{"compound": "(11-20)-oriented SmNaTe2 surface", "space_group": "R-3m", "system": "9.0 Å thick", "method": "DFT-PBEsol", "surface energy [J m-2]": 0.55}